PET-OMat-S+D3(BJ) (machine-learned potential) predicts that NiO2 [Fd-3m] has a volume of 10.0 Å³ per atom. PET-OMAD-S (machine-learned potential) predicts that Nb4TaN5 [P-6m2] (+2% [0001] uniaxial strain) has a volume of 10.8 Å³ per atom. PBEsol gives InAl5N5Sb [P3m1] ((0001) plane strained biaxially by +1%) a volume of 13.6 Å³ per atom. PBEsol gives CGe4Si7 [Cm] a volume of 18.9 Å³ per atom.